First-principles data

According to r2SCAN + transition-state theory with r2SCAN vibrations, monoclinic AuAl [P2_1/m, No. 11] (0.2 at.% Au-rich, unit cell with β = 92°) (remark: this method missed its lab check on diffusion in compounds; a lower path may exist) has a Arrhenius activation energy at 300 °C of the net-transport (not tracer) diffusivity of whole formula units (across (100)) of 1.10 eV, a log10 of the net-transport (not tracer) diffusivity of whole formula units in cm²/s at 100 °C (across (100)) of -19.2, a log10 of the net-transport (not tracer) diffusivity of whole formula units in cm²/s at 300 °C (across (100)) of -13.9, a log10 of the net-transport (not tracer) diffusivity of whole formula units in cm²/s at 400 °C (across (100)) of -12.5, a prefactor of the net-transport (not tracer) diffusivity of whole formula units (across (100)) of 5e-05 cm²/s and an activation volume of the net-transport (not tracer) diffusivity of whole formula units (across (100)) of 0.73 atomic volumes.
At the RPBE + transition-state theory with r2SCAN vibrations level, orthorhombic Al3Ni [Pnma, No. 62] (0.2 at% Al above stoichiometry) (remark: the same calculation in r2SCAN missed its lab check on diffusion in compounds; leaves out a mechanism that could be faster; a lower path may exist) shows a Arrhenius activation energy at 300 °C of the net-transport (not tracer) diffusivity of whole formula units (along a) of 2.37 eV, a log10 of the net-transport (not tracer) diffusivity of whole formula units in cm²/s at 100 °C (along a) of -33.3, a log10 of the net-transport (not tracer) diffusivity of whole formula units in cm²/s at 300 °C (along a) of -22.2 and a log10 of the net-transport (not tracer) diffusivity of whole formula units in cm²/s at 400 °C (along a) of -19.1.
At the RPBE + transition-state theory with r2SCAN vibrations level, tetragonal Al3Zr [I4/mmm, No. 139] (D0_23-ordered, no deviation from stoichiometry) (remark: the same calculation in r2SCAN missed its lab check on diffusion in compounds; a lower path may exist) shows a Arrhenius activation energy at 300 °C of the net-transport (not tracer) diffusivity of whole formula units (in the basal plane) of 3.89 eV, a log10 of the net-transport (not tracer) diffusivity of whole formula units in cm²/s at 100 °C (in the basal plane) of -52.9, a log10 of the net-transport (not tracer) diffusivity of whole formula units in cm²/s at 300 °C (in the basal plane) of -34.6 and a log10 of the net-transport (not tracer) diffusivity of whole formula units in cm²/s at 400 °C (in the basal plane) of -29.5.
According to RPBE + transition-state theory with r2SCAN vibrations, orthorhombic NiSi [Pnma, No. 62] (ideal stoichiometry) (remark: the same calculation in r2SCAN missed its lab check on diffusion in compounds; a lower path may exist) has a Arrhenius activation energy at 300 °C of the net-transport (not tracer) diffusivity of whole formula units (along c) of 3.03 eV, a log10 of the net-transport (not tracer) diffusivity of whole formula units in cm²/s at 100 °C (along c) of -40.0, a log10 of the net-transport (not tracer) diffusivity of whole formula units in cm²/s at 300 °C (along c) of -25.7 and a log10 of the net-transport (not tracer) diffusivity of whole formula units in cm²/s at 400 °C (along c) of -21.7.
At the RPBE + transition-state theory with r2SCAN vibrations level, Hf2Si [I4/mcm] (0.2 at.% excess Hf) (remark: the same calculation in r2SCAN missed its lab check on diffusion in compounds; a lower path may exist) shows a Arrhenius activation energy at 300 °C of the net-transport (not tracer) diffusivity of whole formula units (along c) of 2.31 eV, a log10 of the net-transport (not tracer) diffusivity of whole formula units in cm²/s at 100 °C (along c) of -34.4, a log10 of the net-transport (not tracer) diffusivity of whole formula units in cm²/s at 300 °C (along c) of -23.5 and a log10 of the net-transport (not tracer) diffusivity of whole formula units in cm²/s at 400 °C (along c) of -20.5.
According to r2SCAN + transition-state theory with r2SCAN vibrations, rhombohedral Al5Mo [R-3c, No. 167] (0.2 at% Al above stoichiometry) (remark: this method missed its lab check on diffusion in compounds; uses lower magnetic states in which it wasn't relaxed; a lower path may exist) has a Arrhenius activation energy at 300 °C of the net-transport (not tracer) diffusivity of whole formula units (in the basal plane) of 4.25 eV, a log10 of the net-transport (not tracer) diffusivity of whole formula units in cm²/s at 100 °C (in the basal plane) of -59.5, a log10 of the net-transport (not tracer) diffusivity of whole formula units in cm²/s at 300 °C (in the basal plane) of -39.5, a log10 of the net-transport (not tracer) diffusivity of whole formula units in cm²/s at 400 °C (in the basal plane) of -33.9, a prefactor of the net-transport (not tracer) diffusivity of whole formula units (in the basal plane) of 0.009 cm²/s and an activation volume of the net-transport (not tracer) diffusivity of whole formula units (in the basal plane) of 1.15 atomic volumes.
According to RPBE + transition-state theory with r2SCAN vibrations, VSi2 [P6222] (0.2 at.% excess Si) (remark: the same calculation in r2SCAN missed its lab check on diffusion in compounds; leaves out a mechanism that could be faster; a lower path may exist) has a Arrhenius activation energy at 300 °C of the net-transport (not tracer) diffusivity of whole formula units (along c) of 4.24 eV, a log10 of the net-transport (not tracer) diffusivity of whole formula units in cm²/s at 100 °C (along c) of -60.2, a log10 of the net-transport (not tracer) diffusivity of whole formula units in cm²/s at 300 °C (along c) of -40.3 and a log10 of the net-transport (not tracer) diffusivity of whole formula units in cm²/s at 400 °C (along c) of -34.7.
At the r2SCAN + transition-state theory with r2SCAN vibrations level, orthorhombic ScSi [Cmcm, No. 63] (0.2 at% Si above stoichiometry) (remark: this method missed its lab check on diffusion in compounds; a lower path may exist) shows a Arrhenius activation energy at 300 °C of the net-transport (not tracer) diffusivity of whole formula units (along b) of 3.56 eV, a log10 of the net-transport (not tracer) diffusivity of whole formula units in cm²/s at 100 °C (along b) of -49.5, a log10 of the net-transport (not tracer) diffusivity of whole formula units in cm²/s at 300 °C (along b) of -32.8, a log10 of the net-transport (not tracer) diffusivity of whole formula units in cm²/s at 400 °C (along b) of -28.2, a prefactor of the net-transport (not tracer) diffusivity of whole formula units (along b) of 0.03 cm²/s and an activation volume of the net-transport (not tracer) diffusivity of whole formula units (along b) of 1.08 atomic volumes.
At the PBEsol + transition-state theory with r2SCAN vibrations level, orthorhombic TiSi2 [Cmcm, No. 63] (0.2 at% Ti above stoichiometry) (remark: the same calculation in r2SCAN missed its lab check on diffusion in compounds; leaves out a mechanism that could be faster; a lower path may exist) shows a Arrhenius activation energy at 300 °C of the net-transport (not tracer) diffusivity of whole formula units (along b) of 6.03 eV, a log10 of the net-transport (not tracer) diffusivity of whole formula units in cm²/s at 100 °C (along b) of -77.4, a log10 of the net-transport (not tracer) diffusivity of whole formula units in cm²/s at 300 °C (along b) of -49.0 and a log10 of the net-transport (not tracer) diffusivity of whole formula units in cm²/s at 400 °C (along b) of -41.1.
According to RPBE + transition-state theory with r2SCAN vibrations, orthorhombic CaSi [Cmcm, No. 63] (0.2 at% Ca above stoichiometry) (remark: the same calculation in r2SCAN missed its lab check on diffusion in compounds; a lower path may exist) has a Arrhenius activation energy at 300 °C of the net-transport (not tracer) diffusivity of whole formula units (along b) of 3.41 eV, a log10 of the net-transport (not tracer) diffusivity of whole formula units in cm²/s at 100 °C (along b) of -44.5, a log10 of the net-transport (not tracer) diffusivity of whole formula units in cm²/s at 300 °C (along b) of -29.1 and a log10 of the net-transport (not tracer) diffusivity of whole formula units in cm²/s at 400 °C (along b) of -24.6.
At the PBEsol + transition-state theory with r2SCAN vibrations level, orthorhombic RhSi [Pnma, No. 62] (0.2 at% Rh above stoichiometry) (remark: the same calculation in r2SCAN missed its lab check on diffusion in compounds; a lower path may exist) shows a Arrhenius activation energy at 300 °C of the net-transport (not tracer) diffusivity of whole formula units (along c) of 2.46 eV, a log10 of the net-transport (not tracer) diffusivity of whole formula units in cm²/s at 100 °C (along c) of -36.6, a log10 of the net-transport (not tracer) diffusivity of whole formula units in cm²/s at 300 °C (along c) of -25.0 and a log10 of the net-transport (not tracer) diffusivity of whole formula units in cm²/s at 400 °C (along c) of -21.8.
At the PBEsol + transition-state theory with r2SCAN vibrations level, tetragonal Al3Nb [I4/mmm, No. 139] (D0_22 structure, 0.2 at.% excess Nb) (remark: the same calculation in r2SCAN missed its lab check on diffusion in compounds; leaves out a mechanism that could be faster; a lower path may exist) shows a Arrhenius activation energy at 300 °C of the net-transport (not tracer) diffusivity of whole formula units (in the basal plane) of 2.53 eV, a log10 of the net-transport (not tracer) diffusivity of whole formula units in cm²/s at 100 °C (in the basal plane) of -37.7, a log10 of the net-transport (not tracer) diffusivity of whole formula units in cm²/s at 300 °C (in the basal plane) of -25.8 and a log10 of the net-transport (not tracer) diffusivity of whole formula units in cm²/s at 400 °C (in the basal plane) of -22.5.